{"formula": "In8Te2Se3S3", "sg": "Cm", "case": "sheet, 2 layers", "xc": "r²SCAN+D3(BJ)", "me* [m₀]": 0.20}
{"formula": "CoCaNaH₆", "sg": "F4̄3m, cubic", "case": "(110) face, film thickness 9.8 Å", "xc": "HSEsol", "theoretical energy gap [eV]": 4.16}
{"formula": "Sn₂AgLa₅", "sg": "I4/mmm, tetragonal", "case": "neutral antisite La on the Sn sublattice (LaSn), simulation box of 32 atoms", "xc": "DFT-r2SCAN", "electronic DOS in a window of about ±0.4 eV centered on the Fermi energy [states/eV per atom]": 1.073}
{"formula": "CsKTe3", "sg": "Cmc21", "xc": "DFT-r2SCAN", "remark": "doubtful", "hole effective mass mh* harmonically averaged over directions [m₀]": 1.542}
{"formula": "Hf6NbC4N3", "sg": "Cm", "xc": "DFT-PBEsol", "a [Å]": 5.587, "b [Å]": 3.225, "lattice constant c [Å]": 18.37}
{"formula": "AlPtFeHf", "sg": "F4̄3m, cubic", "case": "neutral Hf vacancy defect (VHf), simulation box of 32 atoms", "xc": "r²SCAN+rVV10", "electronic DOS in a window of about ±0.4 eV centered on the Fermi energy [states/eV per atom]": 0.495, "spin polarization near the Fermi level [%]": -2.69, "total spin moment per cell [Bohr magnetons]": 13, "maximum local spin moment [Bohr magnetons]": 2.599}
{"formula": "ZrTa2WC4", "sg": "I-4m2", "xc": "DFT-HSE06", "remark": "doubtful: it includes the strain energy of another functional's geometry", "formation energy from the elements [eV atom⁻¹]": -0.56}
{"formula": "In₄Pd₅Zr", "sg": "P4/mmm, tetragonal", "case": "(101) face, film thickness 13.0 Å", "xc": "DFT-PBEsol", "E_vac − EF [eV]": 4.44}
{"formula": "Ga₂In₂BAs₅", "sg": "Cm, monoclinic", "case": "neutral In self-interstitial (Inᵢ), simulation box of 50 atoms", "xc": "r²SCAN+D3(BJ)-ATM", "remark": "doubtful: the moment doesn't fit the electron count, so bands are partly filled on this k-mesh", "total spin moment per cell [Bohr magnetons]": 0.834, "maximum local spin moment [Bohr magnetons]": 0.054}
{"formula": "Sn₂HfGeO₈", "sg": "P4̄m2, tetragonal", "case": "neutral O vacancy defect (VO) (next to 1 Hf and 2 Sn), simulation box of 24 atoms", "xc": "DFT-HSE06", "theoretical largest eigenvalue gap in the neighborhood of the Fermi level [eV]": 2.979, "theoretical energy gap between occupied and unoccupied states [eV]": 2.979}
{"formula": "Nb6CN2", "sg": "P-31m", "xc": "DFT-HSE06", "remark": "doubtful: it includes the strain energy of another functional's geometry", "formation energy from the elements [eV atom⁻¹]": -0.93}
{"formula": "ThCsS₂F", "sg": "P2₁/m, monoclinic", "case": "(100) face, film thickness 7.9 Å", "xc": "DFT-HSE06", "conduction band minimum below the vacuum level [eV]": 1.81}
{"formula": "HfO₂", "sg": "Pmn2₁, orthorhombic", "case": "(100) face, film thickness 6.8 Å", "xc": "DFT-HSE06", "γ_surf [J/m2]": 1.65}
{"formula": "Ga₄CaSrO₈", "sg": "Imm2, orthorhombic", "case": "neutral O vacancy defect (VO) (site 2 of 3), simulation box of 28 atoms", "xc": "DFT-HSE06", "average outward displacement of the defect's nearest neighbors [Å]": -0.401, "maximum host-atom displacement Δr_max [Å]": 0.431}
{"formula": "L12 Ni₃Ge", "case": "substitutional Rh impurity at the Ge site (RhGe), substituted fraction x = 1/8", "xc": "DFT-PBEsol", "substitution energy E_sub [eV]": 2.25}
{"formula": "CrTa₂", "sg": "I4/mmm, tetragonal", "case": "(001) face, film thickness 14.5 Å", "xc": "DFT-HSE06", "E_vac − EF [eV]": 4.21}